Calculated properties

Ta2Nb5W5 in C2/m | r2SCAN | R(450 nm) 54 % | R(550 nm) 55 % | R(633 nm) 57 % | R(650 nm) 58 %
Rh2PtZn in I-4m2, #119 | r2SCAN | n(Rh 4d) per atom summed over filled states 8.4 | band center ε_4d − E_F of occupied Rh states -2.80 eV | n(Pt 5d) per atom summed over filled states 9.0 | band center ε_5d − E_F of occupied Pt states -3.76 eV | n(Zn 3d) per atom summed over filled states 10 | band center ε_3d − E_F of occupied Zn states -7.31 eV
Sn2(BF4)F3 in Pnma, #62 | r2SCAN+rVV10 shifted to the HSE06 gap | refractive index in the long-wavelength limit 1.66 | optical dielectric constant 2.74 | n at 589 nm 1.69 | long-wavelength Δn 0.017 | birefringence at a wavelength of 589 nm 0.019 | V_d 29
Mg3Ta2Al18 in Fd-3m, #227 | r2SCAN | bulk modulus K 94 GPa
Cu2Mn3O8 in C2, #5 | r2SCAN+U | mean Bader effective charge Q_B of Cu 1.28 e | mean Bader effective charge Q_B of Mn 2.00 e | mean Bader effective charge Q_B of O -1.07 e
YAu2Sn in P63/mmc | r2SCAN | R(450 nm) 51 % | R(550 nm) 50 % | R(633 nm) 54 % | R(650 nm) 51 %
La6CrSn2S14 in P1 | r2SCAN | effective mass of electrons at an angle of 14° to the normal of the (100) plane 4.1 m_0 | electron effective mass along a direction 11° from [011] 6.2 m_0 | electron effective mass along a direction 15° from [01−1] 13 m_0
Nb2Au in I4/mmm, #139 | r2SCAN | spectral width of the indefinite-permittivity range 0.00 eV | average imaginary part of the interband relative permittivity (800–2500 nm) 42